Calculated properties

Task: estimate the r2SCAN result for PdNi23Co8 [P4/mmm].
Answer: density 9.28 g/cm³, energy above competing phases 38 meV/atom, cohesive energy 4.63 eV/atom and states at Fermi level 0.97 per eV per atom

Q: What does r2SCAN give for Al2Nb3 [P4/mbm]?
A: The density is 6.46 g/cm³, the energy above competing phases is 36 meV/atom, the cohesive energy is 5.63 eV/atom and the states at Fermi level is 0.37 per eV per atom.

Task: estimate the r2SCAN result for Sc4C3 [I-43d].
Answer: density 3.84 g/cm³, energy above competing phases -47 meV/atom and cohesive energy 6.20 eV/atom

Task: estimate the r2SCAN result for RbBi3O4I2 [Amm2].
Answer: density 7.15 g/cm³, energy above competing phases 41 meV/atom and cohesive energy 3.44 eV/atom

Q: What does r2SCAN give for Na4SeO5 [P-1]?
A: The density is 3.45 g/cm³, the energy above competing phases is -20 meV/atom and the cohesive energy is 3.59 eV/atom.

Task: estimate the r2SCAN result for Y5Co2Au [I4/mcm].
Answer: density 6.60 g/cm³, energy above competing phases 36 meV/atom, cohesive energy 4.47 eV/atom and states at Fermi level 0.83 per eV per atom

Q: What does r2SCAN give for Al2Ba4Te2S5 [P4/mbm]?
A: The density is 4.52 g/cm³, the energy above competing phases is 43 meV/atom and the cohesive energy is 4.59 eV/atom.

Q: What does r2SCAN give for ZrSr6O8 [Fm-3m]?
A: The density is 4.74 g/cm³, the energy above competing phases is 19 meV/atom and the cohesive energy is 5.76 eV/atom.

Q: What does r²SCAN+rVV10 give for FeBiBa2Se5 [Pnma]?
A: The density is 5.85 g/cm³, the energy above competing phases is -23 meV/atom and the cohesive energy is 4.18 eV/atom.

Q: What does r2SCAN give for chalcopyrite AIS?
A: The density is 4.84 g/cm³, the energy above competing phases is -31 meV/atom and the cohesive energy is 3.37 eV/atom.
Measurements on AgInS2 (I-42d) find a density of 4.97 g/cm³ (chalcopyrite).

Q: What does r2SCAN give for Ru2CaB2C [I4/mmm]?
A: The density is 6.07 g/cm³, the cohesive energy is 5.94 eV/atom and the states at Fermi level is 0.586 per eV per atom.

Task: estimate the r2SCAN result for Lu5Se2S5 [C2/m].
Answer: density 7.42 g/cm³, energy above competing phases 38 meV/atom, cohesive energy 5.64 eV/atom and states at Fermi level 0.11 per eV per atom

Task: estimate the PBEsol result for hP12-tungsten diboride.
Answer: density 12.56 g/cm³, energy above competing phases 14 meV/atom and states at Fermi level 0.26 per eV per atom
Measurements on WB2 (hexagonal) find a density of 12.75 g/cm³.

Q: What does r2SCAN give for Sn2NiLi2 [I4_1/amd]?
A: The density is 5.73 g/cm³, the energy above competing phases is -2 meV/atom, the cohesive energy is 3.20 eV/atom and the states at Fermi level is 0.38 per eV per atom.

Task: estimate the r2SCAN result for Li2CuZn2 [R-3m].
Answer: density 5.24 g/cm³, energy above competing phases 7 meV/atom, cohesive energy 2.16 eV/atom and states at Fermi level 0.25 per eV per atom

Task: estimate the r2SCAN result for CuNaO [I4/mmm].
Answer: density 3.81 g/cm³, energy above competing phases -50 meV/atom and cohesive energy 3.71 eV/atom

Q: What does revTPSS give for IrSi64 [R-3m]?
A: The density is 2.55 g/cm³ and the states at Fermi level is 0.14 per eV per atom.

Task: estimate the r2SCAN result for GaSc [Pm-3m].
Answer: density 5.11 g/cm³, energy above competing phases 52 meV/atom, cohesive energy 4.07 eV/atom and states at Fermi level 0.39 per eV per atom

Task: estimate the r2SCAN result for Zr3Ni3C [Fd-3m].
Answer: density 7.54 g/cm³, energy above competing phases 97 meV/atom, cohesive energy 6.04 eV/atom and states at Fermi level 0.75 per eV per atom

Q: What does PBEsol give for ZnSc2N [Cmcm]?
A: The density is 4.78 g/cm³, the energy above competing phases is 24 meV/atom and the states at Fermi level is 0.46 per eV per atom.

Q: What does PBEsol give for eta-Ta2N3?
A: The density is 13.67 g/cm³, the energy above competing phases is -23 meV/atom and the states at Fermi level is 0.28 per eV per atom.

Q: What does r2SCAN give for Zn9Ir2Nd [I4_1/amd]?
A: The density is 9.84 g/cm³, the energy above competing phases is -1 meV/atom and the states at Fermi level is 0.41 per eV per atom.

Task: estimate the r²SCAN+rVV10 result for Be2Ge2As3P [C2].
Answer: density 4.57 g/cm³, energy above competing phases 3 meV/atom and cohesive energy 3.84 eV/atom

Q: What does r2SCAN give for MoHg8Ag16Si7O32 [P2]?
A: The density is 7.35 g/cm³, the energy above competing phases is 87 meV/atom, the cohesive energy is 3.99 eV/atom and the states at Fermi level is 0.06 per eV per atom.